Calculated properties

With MACE-MPA-0 (machine-learned potential), we obtain for Mg2SSe (P4/mmm) (-1.5% uniaxial strain along [110]) a lowest Γ-point phonon frequency excluding acoustic modes (imaginary reported as negative) of 87.20 cm⁻¹. With optB88-vdW, we obtain for HfZrS₃Se (P3m1) a lowest Γ-point phonon frequency excluding acoustic modes (imaginary reported as negative) of 25.31 cm⁻¹. With Stillinger-Weber (force field), we obtain for Cd4TeS3 (P-43m) (+2.4% uniaxial strain along [111]) a lowest Γ-point phonon frequency excluding acoustic modes (imaginary reported as negative) of 101.6 cm⁻¹. Calculations on W3HfSi5 (Cm) with MACE-MPA-0 (machine-learned potential) yield a lowest Γ-point phonon frequency excluding acoustic modes (imaginary reported as negative) of 84.83 cm⁻¹. Calculations on half-Heusler HfPdSn (F-43m) with DFT-PBEsol yield a lowest Γ-point phonon frequency excluding acoustic modes (imaginary reported as negative) of 153.0 cm⁻¹ and an optical anisotropy Δn (ne − no) of 0.000. With DFT-PBE, we obtain for TiTaMo₂ (P4/mmm) a lowest Γ-point phonon frequency excluding acoustic modes (imaginary reported as negative) of 116.8 cm⁻¹. Calculations on Li2ClBr (P3m1) (+1% biaxial strain in the (0001) plane) with revPBE+D3(BJ) yield a lowest Γ-point phonon frequency excluding acoustic modes (imaginary reported as negative) of 58.82 cm⁻¹ and an average ε∞ of 2.643. With DFT-PBEsol, we obtain for ordered Ga₀.₅Al₀.₅Sb (R3m) a lowest Γ-point phonon frequency excluding acoustic modes (imaginary reported as negative) of 44.87 cm⁻¹. Calculations on SnS (P-6m2) with DFT-r2SCAN yield a lowest Γ-point phonon frequency excluding acoustic modes (imaginary reported as negative) of -158.4 cm⁻¹. With PET-OMat-S (machine-learned potential), we obtain for HgInGaS4 (Aem2) a lowest Γ-point phonon frequency excluding acoustic modes (imaginary reported as negative) of 21.22 cm⁻¹. Calculations on YScTa₂O₈ (C2) with MACE-MPA-0 (machine-learned potential) yield a lowest Γ-point phonon frequency excluding acoustic modes (imaginary reported as negative) of 97.25 cm⁻¹. Calculations on a two-dimensional (2D) nanosheet of W₄S₃O₅ with PET-OMat-S (machine-learned potential) yield a lowest Γ-point phonon frequency excluding acoustic modes (imaginary reported as negative) of 130.2 cm⁻¹. Calculations on magnesium germanium nitride (R3̄m) (+1% (0001) biaxial strain) with DFT-PBEsol yield a lowest Γ-point phonon frequency excluding acoustic modes (imaginary reported as negative) of 206.9 cm⁻¹, an average ε∞ of 6.472, a directionally averaged long-wavelength refractive index of 2.544 and an optical anisotropy Δn (ne − no) of -0.226. With PET-MAD-S 1.6 (machine-learned potential), we obtain for ZrVCN (P4/mmm) a lowest Γ-point phonon frequency excluding acoustic modes (imaginary reported as negative) of -53.46 cm⁻¹. With DFT-PBE, we obtain for 2H delafossite copper indium oxide (strained +3.6% in shear between [112̄0] and [0001]) a lowest Γ-point phonon frequency excluding acoustic modes (imaginary reported as negative) of 38.07 cm⁻¹. With DFT (LDA), we obtain for GeSi₅ (P3m1) (pressure: 4 GPa) a lowest Γ-point phonon frequency excluding acoustic modes (imaginary reported as negative) of 59.13 cm⁻¹. With DFT-PBE, we obtain for Al₃As₂Sb (P3m1) a lowest Γ-point phonon frequency excluding acoustic modes (imaginary reported as negative) of 53.22 cm⁻¹. With DFT-PBEsol, we obtain for collapsed tetragonal Ca122 (-1.6% (110) biaxial strain) a lowest Γ-point phonon frequency excluding acoustic modes (imaginary reported as negative) of 158.9 cm⁻¹. With DFT-PBE, we obtain for AgCuAl2S4 (I-4) a lowest Γ-point phonon frequency excluding acoustic modes (imaginary reported as negative) of 51.86 cm⁻¹. With PET-OMat-S (machine-learned potential), we obtain for MnFeNi₆ (P4/mmm) a lowest Γ-point phonon frequency excluding acoustic modes (imaginary reported as negative) of 156.5 cm⁻¹. Calculations on rh-indium(III) oxide (-1% (0001) biaxial strain) with PET-OMAD-S (machine-learned potential) yield a lowest Γ-point phonon frequency excluding acoustic modes (imaginary reported as negative) of 122.1 cm⁻¹. With SevenNet-0 (machine-learned potential), we obtain for Pb2NI (R-3m) a lowest Γ-point phonon frequency excluding acoustic modes (imaginary reported as negative) of -70.64 cm⁻¹. Calculations on NbMo2 (P-3m1) (+2.4% biaxial strain in the (0001) plane) with DFT-PBEsol yield a lowest Γ-point phonon frequency excluding acoustic modes (imaginary reported as negative) of 186.2 cm⁻¹. With MACE-MPA-0 (machine-learned potential), we obtain for RuPdGe2 (P21) a lowest Γ-point phonon frequency excluding acoustic modes (imaginary reported as negative) of 78.48 cm⁻¹. With EAM (force field), we obtain for AgCuAl₃ (Cm) (remark: doubtful: it relaxed to a cell whose proportions differ from the given one's by over 8%) a lowest Γ-point phonon frequency excluding acoustic modes (imaginary reported as negative) of 98.28 cm⁻¹. With DFT-PBEsol, we obtain for cubic antiperovskite Ca₃NSb a lowest Γ-point phonon frequency excluding acoustic modes (imaginary reported as negative) of 109.5 cm⁻¹. With MACE-MPA-0 (machine-learned potential), we obtain for Nb₂PtNiSi₂ (P2₁/m) a lowest Γ-point phonon frequency excluding acoustic modes (imaginary reported as negative) of 95.39 cm⁻¹. Calculations on magnesium metastannate (R3c) (under uniaxial strain of -2% in the [0001] direction) with DFT-PBEsol yield a lowest Γ-point phonon frequency excluding acoustic modes (imaginary reported as negative) of 190.6 cm⁻¹. Calculations on CoPt₂Ni₉ (P4/mmm) with PET-OMat-S (machine-learned potential) yield a lowest Γ-point phonon frequency excluding acoustic modes (imaginary reported as negative) of 83.06 cm⁻¹. With DFT-PBEsol, we obtain for Pt₂CuAl (P4/mmm) (under uniaxial strain of +3.6% in the [001] direction) a lowest Γ-point phonon frequency excluding acoustic modes (imaginary reported as negative) of 86.85 cm⁻¹. Calculations on NbZrO₄ (P4̄m2) with MACE-MPA-0 (machine-learned potential) yield a lowest Γ-point phonon frequency excluding acoustic modes (imaginary reported as negative) of 39.56 cm⁻¹. Calculations on Pd₄Al₃Sn (R3) with PET-MAD-S 1.6 (machine-learned potential) yield a lowest Γ-point phonon frequency excluding acoustic modes (imaginary reported as negative) of 100.7 cm⁻¹.